Task: estimate the DFT-r2SCAN result for the (11$\bar{2}$0) face of LaHfGe$_3$ in P6$_3$/mmc, hexagonal (6.4 Å slab).
Answer: mean nearest-neighbour (NN) spacing 2.669 angstrom, geometric slab thickness excluding atomic radii 5.840 angstrom and shortest interatomic contact 2.513 angstrom

Q: What does DFT-PBEsol give for the (10$\bar{1}$0) face of NbCrSi in P$\bar{6}$2m, hexagonal (22.8 Å slab)?
A: The mean nearest-neighbour (NN) spacing is 2.454 angstrom, the geometric slab thickness excluding atomic radii is 21.32 angstrom and the shortest interatomic contact is 2.317 angstrom.

Q: What does DFT-PBEsol give for a (100) film of HfPt$_2$Cu (t$_{film}$ ≈ 8 Å, surface ∥ parent {110}_tet, Ag replacing the outermost Cu)?
A: The mean nearest-neighbour (NN) spacing is 2.728 angstrom, the height difference Δz between the highest and lowest atoms is 6.671 angstrom and the substituent–host NN distance in the slab is 2.876 angstrom.

Task: estimate the DFT-r2SCAN result for the (110) face of ScNi$_2$Zn in P4/mmm, tetragonal (6.6 Å slab).
Answer: mean nearest-neighbour (NN) spacing 2.503 angstrom, geometric slab thickness excluding atomic radii 4.731 angstrom and shortest interatomic contact 2.388 angstrom

Task: estimate the DFT-r2SCAN result for the (110) face of TiNbWAl in F$\bar{4}$3m, cubic (9.0 Å slab).
Answer: mean nearest-neighbour (NN) spacing 2.699 angstrom, geometric slab thickness excluding atomic radii 6.834 angstrom and shortest interatomic contact 2.622 angstrom

Task: estimate the DFT-r2SCAN result for the (100) surface of Ni2HfGe2 in I4/mmm (5.7 Å film).
Answer: mean nearest-neighbour (NN) spacing 2.376 angstrom, geometric slab thickness excluding atomic radii 4.474 angstrom and shortest interatomic contact 2.221 angstrom

Task: estimate the DFT-r2SCAN result for the (100) face of LaIrAuAl$_5$ in Imm2, orthorhombic (10.3 Å slab).
Answer: mean nearest-neighbour (NN) spacing 2.560 angstrom, geometric slab thickness excluding atomic radii 8.425 angstrom and shortest interatomic contact 2.374 angstrom

Q: What does DFT-r2SCAN give for the (010) face of Y$_4$CuIn in P2$_1$/m, monoclinic (7.0 Å slab)?
A: The mean nearest-neighbour (NN) spacing is 2.931 angstrom, the geometric slab thickness excluding atomic radii is 6.531 angstrom and the shortest interatomic contact is 2.758 angstrom.

Q: What does DFT-PBEsol give for a (0001) film of Co$_3$Pd (thickness ≈ 8 Å, Ni substituted for the outermost Pd)?
A: The mean nearest-neighbour (NN) spacing is 2.400 angstrom, the height difference Δz between the highest and lowest atoms is 5.954 angstrom and the substituent–host NN distance in the slab is 2.424 angstrom.

Task: estimate the DFT-r2SCAN result for the (10-10) surface of VGaO3 in P63/mmc (8.2 Å film).
Answer: mean nearest-neighbour (NN) spacing 1.902 angstrom, geometric slab thickness excluding atomic radii 7.433 angstrom and shortest interatomic contact 1.786 angstrom

Q: What does DFT-r2SCAN give for the (0001) face of VPd$_3$ in P6$_3$/mmc, hexagonal (8.8 Å slab)?
A: The mean nearest-neighbour (NN) spacing is 2.639 angstrom, the geometric slab thickness excluding atomic radii is 6.704 angstrom and the shortest interatomic contact is 2.619 angstrom.

Task: estimate the DFT-HSE06 result for the (001) face of Cu$_2$ZrS$_3$ in C2/m, monoclinic (12.8 Å slab).
Answer: mean nearest-neighbour (NN) spacing 2.324 angstrom, geometric slab thickness excluding atomic radii 11.81 angstrom and shortest interatomic contact 2.254 angstrom

Q: What does DFT-PBEsol give for the (010) face of DyWB$_4$ in Pbam, orthorhombic (5.8 Å slab)?
A: The mean nearest-neighbour (NN) spacing is 1.927 angstrom, the geometric slab thickness excluding atomic radii is 4.218 angstrom and the shortest interatomic contact is 1.691 angstrom.

Q: What does DFT-HSE06 give for the (001) face of ScAsSe in Pnma, orthorhombic (13.6 Å slab)?
A: The mean nearest-neighbour (NN) spacing is 2.605 angstrom, the geometric slab thickness excluding atomic radii is 12.70 angstrom and the shortest interatomic contact is 2.500 angstrom.

Task: estimate the DFT-r2SCAN result for the (11$\bar{2}$0) face of Y$_4$Ag$_2$InGa in R$\bar{3}$m, rhombohedral (5.1 Å slab).
Answer: mean nearest-neighbour (NN) spacing 2.980 angstrom, geometric slab thickness excluding atomic radii 2.891 angstrom and shortest interatomic contact 2.894 angstrom

Q: What does DFT-PBEsol give for the (001) surface of CuIn4 in P4/nbm (5.8 Å film)?
A: The mean nearest-neighbour (NN) spacing is 2.728 angstrom, the geometric slab thickness excluding atomic radii is 2.908 angstrom and the shortest interatomic contact is 2.728 angstrom.

Task: estimate the DFT-PBEsol result for the (110) face of CsCl-type ErZn (9.9 Å slab).
Answer: mean nearest-neighbour (NN) spacing 2.968 angstrom, geometric slab thickness excluding atomic radii 7.513 angstrom and shortest interatomic contact 2.949 angstrom

Task: estimate the DFT-r2SCAN result for the (010) face of Rh$_2$Ni in Pmmn, orthorhombic (9.2 Å slab).
Answer: mean nearest-neighbour (NN) spacing 2.526 angstrom, geometric slab thickness excluding atomic radii 7.372 angstrom and shortest interatomic contact 2.468 angstrom

Task: estimate the DFT-PBEsol result for the (110) face of BaScAuS$_3$ in Cmcm, orthorhombic (3.8 Å slab).
Answer: mean nearest-neighbour (NN) spacing 2.470 angstrom, geometric slab thickness excluding atomic radii 3.346 angstrom and shortest interatomic contact 2.278 angstrom

Q: What does DFT-r2SCAN give for the (100) face of Ca$_2$Ag in I4/mmm, tetragonal (5.5 Å slab)?
A: The mean nearest-neighbour (NN) spacing is 3.134 angstrom, the geometric slab thickness excluding atomic radii is 3.603 angstrom and the shortest interatomic contact is 3.096 angstrom.

Task: estimate the DFT-PBEsol result for a (110) film of CuGaTe$_2$ (thickness ≈ 8 Å, Se substituted for the outermost Te).
Answer: mean nearest-neighbour (NN) spacing 2.461 angstrom, height difference Δz between the highest and lowest atoms 6.573 angstrom and substituent–host NN distance in the slab 2.329 angstrom

Q: What does HSE06+D3 give for a sheet of GaS$_2$ in P$\bar{1}$, triclinic (1 ML)?
A: The mean nearest-neighbour (NN) spacing is 2.204 angstrom, the height difference Δz between the highest and lowest atoms is 2.776 angstrom, the cell length a is 3.666 angstrom and the b-axis lattice constant is 7.464 angstrom.

Q: What does DFT-r2SCAN give for the (11$\bar{2}$0) face of W$_4$Mo$_3$ in R3m, rhombohedral (6.7 Å slab)?
A: The mean nearest-neighbour (NN) spacing is 2.673 angstrom, the geometric slab thickness excluding atomic radii is 4.345 angstrom and the shortest interatomic contact is 2.656 angstrom.

Task: estimate the DFT-PBEsol result for the (100) face of RuCoNiAl in I$\bar{4}$m2, tetragonal (5.4 Å slab).
Answer: mean nearest-neighbour (NN) spacing 2.488 angstrom, geometric slab thickness excluding atomic radii 3.650 angstrom and shortest interatomic contact 2.460 angstrom